{"compound": "TiMo", "space_group": "Cmmm", "method": "WC", "density of states within about 0.2 eV of the Fermi level [states/eV per atom]": 1.186, "mean Fermi velocity [10⁵ m/s]": 4.438}
{"compound": "AlP(0001)", "space_group": "R-3m, rhombohedral", "system": "6.6 Å thick film", "method": "hybrid DFT (HSE06)", "ionization energy [eV]": 6.08}
{"compound": "Sc2AlN3", "space_group": "I4/mmm, tetragonal", "system": "neutral Al antisite on the Sc site (AlSc), 30-site supercell", "method": "DFT (PBE)", "mean outward shift of the defect site's first shell of neighbours [Å]": -0.070, "largest shift of a host atom [Å]": 0.082}
{"compound": "AuIn2Sn2(001)", "space_group": "C2/m, monoclinic", "system": "19.1 Å thick film", "method": "DFT (PBE)", "surface energy [J/m2]": 0.34}
{"compound": "Zr2TiSSe5", "space_group": "Cm, monoclinic", "method": "PBE+D3(BJ)", "energy of formation [eV/atom]": -1.30}
{"compound": "HfSnSe4", "space_group": "P2/m, monoclinic", "system": "freestanding sheet, 1L", "method": "PBE+D3(BJ)", "density of states within about 0.2 eV of the Fermi level [states/eV per atom]": 0.197}
{"compound": "InP", "space_group": "I-4m2, tetragonal", "system": "neutral P self-interstitial (P_i), in-plane strain: -1.5% biaxial, plane: (001), cell size: 32 atoms, μ_P at the P-rich limit", "method": "PET-MAD-S 1.6 (machine-learned potential)", "defect formation energy [eV]": 2.91}
{"compound": "ordered GaTe0.5Se0.5", "space_group": "P3m1, trigonal", "system": "freestanding sheet, 2L", "method": "PBE+D3(BJ)", "remark": "doubtful", "electron affinity [eV]": 4.49}
{"compound": "In2AlAs3(100)", "space_group": "I-4m2, tetragonal", "system": "4.3 Å thick film", "method": "PBE0@PBE", "theoretical smallest direct gap [eV]": 2.898}
{"compound": "CaLaCd2", "space_group": "Fm-3m, cubic", "system": "neutral Ca antisite on the La site (CaLa), 32-atom simulation cell, with respect to the elemental phases", "method": "DFT (r2SCAN)", "defect formation energy [eV]": 0.29}
{"compound": "α-Sn", "system": "substitutional B atom (BSn), 1 out of 32", "method": "DFT (r2SCAN)", "remark": "doubtful", "substitution energy [eV]": 1.51}
{"compound": "GeSi2N4", "space_group": "Pm, monoclinic", "system": "neutral vacancy on the Ge sublattice (VGe) (site 2 of 2), 28-site supercell", "method": "DFT (LDA)", "remark": "doubtful: the moment doesn't fit the electron count, so bands are partly filled on this k-mesh", "theoretical widest gap near the Fermi level [eV]": 3.129, "theoretical gap between filled and empty levels [eV]": 0.000}
{"compound": "ordered Ta0.5Nb0.5C", "space_group": "P4/mmm, tetragonal", "method": "DFT (LDA)", "lowest optical phonon at the zone centre (negative if imaginary) [cm⁻¹]": 187.1}
{"compound": "HfWO4(100)", "space_group": "Pmn2_1, orthorhombic", "system": "4.5 Å thick film", "method": "PET-MAD-S 1.6 (machine-learned potential)", "surface energy [J/m2]": 1.92}
{"compound": "LaLuTaNbO8", "space_group": "P2, monoclinic", "method": "DFT (PBEsol)", "volume [Å³/atom]": 12.6}
{"compound": "Ba2Ag2CS", "space_group": "P-6m2, hexagonal", "system": "N atom occupying a C lattice site (NC), 1 out of 4", "method": "PET-MAD-S 1.6 (machine-learned potential)", "substitution energy [eV]": -2.71}